Q: What does r2SCAN-D4//ωB97X-D3(BJ) give for the reactant complex of the gas-phase abstraction WOCl4 + CH3 → WOCl3 + CH3Cl (doublet) (remark: not checked against measurements; strong spin-orbit coupling is left out)?
A: The enthalpy relative to the separated reactants at 298 K is -19.3 kJ mol⁻¹.

Task: estimate the PW6B95-D3(BJ)//ωB97X-D3(BJ) result for an intermediate of the gas-phase reaction HfCpCl3 + Si(NH2)4 → Hf(NH2)Cl3 + Si(NH2)3(cyclo[CHCHCHCHCH]) (singlet, with both the old and the new bonds; second reactant: a molecular model of an amino group; surface modeled: silicon nitride) (remark: not checked against measurements).
Answer: enthalpy relative to the separated reactants at 298 K 68.7 kJ mol⁻¹

Task: estimate the ωB97M-V//ωB97X-D3(BJ) result for the reactant complex of the gas-phase abstraction Ni(dmap)2 + OH → Ni(CH3N(CH3)CH2CH(CH2)O)(dmap) + H2O (doublet; dmap: 1-dimethylamino-2-propoxide) (remark: not checked against measurements).
Answer: enthalpy relative to the separated reactants at 298 K -136.8 kJ mol⁻¹

Q: What does r2SCAN-D4//ωB97X-D3(BJ) give for the reactant complex of the gas-phase reaction HfCpCl3 + Si(NH2)4 → Hf(NH2)CpCl2 + SiCl(NH2)3 (singlet; second reactant: a molecular model of an amino group; surface modeled: silicon nitride) (remark: not checked against measurements)?
A: The enthalpy relative to the separated reactants at 298 K is -115.9 kJ mol⁻¹.

Q: What does r2SCAN-D4//ωB97X-D3(BJ) give for the reactant complex of the gas-phase abstraction ReF6 + H → ReF5 + HF (triplet) (remark: not checked against measurements; strong spin-orbit coupling is left out)?
A: The enthalpy relative to the separated reactants at 298 K is 0.5 kJ mol⁻¹.

Task: estimate the PW6B95-D3(BJ)//ωB97X-D3(BJ) result for the TiBr4···H2O2 precursor complex on the gas-phase protolysis pathway to Ti(OOH)Br3 + HBr (calculated as a singlet) (remark: not checked against measurements).
Answer: enthalpy relative to the separated reactants at 298 K -31.0 kJ mol⁻¹

Task: estimate the r2SCAN-D4//ωB97X-D3(BJ) result for the pre-reaction complex of the gas-phase ligand exchange Al(CH3)2Cl + SiH2Cl2 → AlH(CH3)Cl + SiHCl2CH3 (calculated as a singlet) (remark: not checked against measurements).
Answer: enthalpy relative to the separated reactants at 298 K -30.5 kJ mol⁻¹

Task: estimate the r2SCAN-D4//ωB97X-D3(BJ) result for a ligand-exchange intermediate for Nb(CH3)3Cl2(g) + BH3(g) → NbH(CH3)3Cl(g) + BH2Cl(g) (singlet, both breaking and forming bonds present) (remark: not checked against measurements).
Answer: enthalpy relative to the separated reactants at 298 K -87.9 kJ mol⁻¹

Q: What does r2SCAN-D4//ωB97X-D3(BJ) give for the entrance-channel complex of the protolysis Al(CH3)3(g) + HN(CH3)2(g) → Al(N(CH3)2)(CH3)2(g) + CH4(g) (calculated as a singlet) (remark: not checked against measurements)?
A: The enthalpy relative to the separated reactants at 298 K is -117.6 kJ mol⁻¹.

Task: estimate the ωB97M-V//ωB97X-D3(BJ) result for the product complex for the gas-phase protonolysis reaction PtCl2(CO)2 + HCOOH → Pt(HCOO)Cl(CO)2 + HCl (calculated as a singlet) (remark: not checked against measurements).
Answer: enthalpy relative to the separated reactants at 298 K 12.2 kJ mol⁻¹

Q: What does PBE0-D3(BJ)//ωB97X-D3(BJ) give for an intermediate of the gas-phase ligand exchange Ir(acac)(cod) + Si2H6 → IrH(cod) + CH3C(O)CHC(CH3)OSiH2SiH3 (singlet, whose only reacting bonds are the old Ir-O and the new Ir-H; acac: acetylacetonate, cod: 1,5-cyclooctadiene) (remark: not checked against measurements)?
A: The enthalpy relative to the separated reactants at 298 K is -53.5 kJ mol⁻¹.

Task: estimate the PBE0-D3(BJ)//ωB97X-D3(BJ) result for the pre-reactive complex for the oxidative addition reaction RhCl(CO) + Si2H6 → Rh(SiH3)2Cl(CO) in the gas phase (in the S = 1 spin state) (remark: not checked against measurements).
Answer: enthalpy relative to the separated reactants at 298 K -69.1 kJ mol⁻¹

Q: What does PW6B95-D3(BJ)//ωB97X-D3(BJ) give for the ZnCl2···HCOOH precursor complex on the gas-phase protolysis pathway to Zn(HCOO)Cl + HCl (calculated as a singlet) (remark: not checked against measurements)?
A: The enthalpy relative to the separated reactants at 298 K is -73.8 kJ mol⁻¹.

Task: estimate the PW6B95-D3(BJ)//ωB97X-D3(BJ) result for an intermediate of the gas-phase ligand exchange Ru(C2H5)Cp(CO)2 + AlH3 → RuH(C2H5)(CO)2 + AlH2Cp (singlet, both breaking and forming bonds present) (remark: not checked against measurements).
Answer: enthalpy relative to the separated reactants at 298 K -70.6 kJ mol⁻¹

Q: What does PBE0-D3(BJ)//ωB97X-D3(BJ) give for the product complex of the gas-phase ligand exchange MoH2Cp2 + BCl3 → MoHCp2Cl + BHCl2 (calculated as a singlet) (remark: not checked against measurements)?
A: The enthalpy relative to the separated reactants at 298 K is -46.7 kJ mol⁻¹.

Task: estimate the PBE0-D3(BJ)//ωB97X-D3(BJ) result for the reactant complex of the gas-phase oxidative addition Rh(MeCp) + SiH2Cl2 → Rh(SiH2Cl)(MeCp)Cl (in the S = 1 spin state) (remark: not checked against measurements).
Answer: enthalpy relative to the separated reactants at 298 K -149.6 kJ mol⁻¹